Calculated properties

| Formula | Symmetry | System | Method | Closest Re···Re contact [angstrom] | d_min(Re–Al) [angstrom] | d_min(Re–Ru) [angstrom] | Closest Al···Al contact [angstrom] | d_min(Al–Ru) [angstrom] | Closest Ru···Ru contact [angstrom] |
|---|---|---|---|---|---|---|---|---|---|
| ruthenium aluminide (RuAl) | Pm3̄m | random substitution of aluminum by rhenium, 2.8 per 100 lattice sites, or 6% of the Al sites | PBEsol | 3.10 | 2.89 | 2.50 | 2.90 | 2.54 | 2.94 |